Simulation summary

Hg$_{2}$SSnTe$_{2}$ (C2/m, no. 12); r2SCAN meta-GGA; formation energy per atom: -0.2 eV per atom
Al$_{6}$SrZn$_{4}$ (P-6m2, no. 187); HSE06 hybrid DFT; formation energy per atom: -0.1 eV per atom
CrHf$_{2}$N$_{4}$Zr (Pmmm, no. 47); r2SCAN meta-GGA; formation energy per atom: -1.6 eV per atom
BRu$_{6}$Si$_{2}$ (P-62m, no. 189); HSE06 hybrid DFT; formation energy per atom: -0.3 eV per atom
C$_{18}$H$_{4}$F$_{4}$N$_{4}$Te$_{4}$ (P-1, no. 2); r2SCAN+D3(BJ); formation energy per atom: 0.0 eV per atom
Ga$_{2}$In$_{2}$STe$_{5}$ (Cm, no. 8); PET-OMAD-S (machine-learned potential); formation energy per atom: -0.3 eV per atom
W4VB6 (Cmmm); LAK (remark: doubtful: it includes the strain energy of another functional's geometry); formation energy per atom: -0.4 eV per atom
Cs$_{2}$Pt$_{4}$S$_{5}$Se (Cm, no. 8); HSE06 hybrid DFT; formation energy per atom: -0.9 eV per atom
Fe$_{2}$LaSi (P6$_{3}$/mmc, no. 194); WC (remark: doubtful: it includes the strain energy of another functional's geometry); formation energy per atom: -0.3 eV per atom
AlBiGa$_{2}$N$_{4}$ (Ama2, no. 40); MACE-MPA-0 (machine-learned potential); formation energy per atom: -0.3 eV per atom
Sb3Se3O2 (I4/mmm); rev-vdW-DF2; formation energy per atom: -0.7 eV per atom
SmTe$_{2}$Tl (R-3m, no. 166); PET-OMat-S (machine-learned potential); formation energy per atom: -1.1 eV per atom
CoGeMnV (P4mm, no. 99); RPA@PBEsol (remark: doubtful: it includes the strain energy of another functional's geometry); formation energy per atom: -0.2 eV per atom
Ba$_{2}$O$_{6}$TiZr (P4/mmm, no. 123); r2SCAN meta-GGA; formation energy per atom: -3.5 eV per atom
Os$_{2}$SnZr (Fm-3m, no. 225); r2SCAN meta-GGA; formation energy per atom: -0.3 eV per atom
HfNScTi (P-3m1, no. 164); HSE06 hybrid DFT; formation energy per atom: -0.9 eV per atom
AgCdCsSe$_{2}$ (I-4m2, no. 119); SevenNet-0 (machine-learned potential); formation energy per atom: -0.7 eV per atom
CuAcTeO₆ (P312); SevenNet-l3i5 (machine-learned potential); formation energy per atom: -1.6 eV per atom
BaCu2Al (R-3m); GGA-PBEsol; formation energy per atom: -0.2 eV per atom
NSc$_{3}$ (R-3c, no. 167); GGA-PBEsol; formation energy per atom: -0.9 eV per atom
Li7Au2 (P-31m); vdW-DF-cx (remark: doubtful: it includes the strain energy of another functional's geometry); formation energy per atom: -0.2 eV per atom
BaCu3Si (P4/nmm); DFT-LDA (remark: doubtful: it includes the strain energy of another functional's geometry); formation energy per atom: -0.1 eV per atom
Al$_{5}$As$_{3}$NP (Imm2, no. 44); HSE06 hybrid DFT; formation energy per atom: -0.6 eV per atom
AuCuBr6 (P-3); PET-OMAD-S (machine-learned potential); formation energy per atom: -0.2 eV per atom
Cl$_{6}$IrLiRb (P-31m, no. 162); PET-OMat-S (machine-learned potential); formation energy per atom: -1.1 eV per atom
AsSe$_{4}$Tl$_{3}$Zn (P1, no. 1); GGA-PBEsol; formation energy per atom: -0.2 eV per atom
NaO$_{8}$P$_{3}$ (C2/m, no. 12); HSE06 hybrid DFT; formation energy per atom: -2.2 eV per atom
AsAt$_{3}$ (R-3, no. 148); vdW-DF2; formation energy per atom: -0.3 eV per atom
Ga3B2P2Sb3 (I-4m2); GGA-PBEsol; formation energy per atom: 0.2 eV per atom
Y12AlSn3 (P4/mmm); r2SCAN-L; formation energy per atom: -0.3 eV per atom
Cl$_{8}$Hg$_{2}$In$_{2}$Pd (C2/m, no. 12); DFT-LDA (remark: doubtful: it includes the strain energy of another functional's geometry); formation energy per atom: -0.9 eV per atom
S$_{3}$Se$_{3}$Sn$_{2}$Ti (R3, no. 146); rev-vdW-DF2; formation energy per atom: -0.7 eV per atom